Calculated properties

[LAK on r2SCAN geometries] non-crystalline InGaZnO4 formed by cooling at 3 kelvin per picosecond, In atom (bonded to 6 O; 3.99 Å from the defect) at an O vacancy holding one H (charge +1; as H on metal; the missing O was bonded to 2 Ga and 2 Zn; nearest metals Zn at 1.6 Å, Zn at 2.2 Å, Ga at 2.3 Å, Ga at 2.6 Å and Ga at 3.5 Å) (remark: such values missed their lab check, which had only other elements; a learned potential made the glass): ¹¹⁵In NQCC (C_Q) = 217 MHz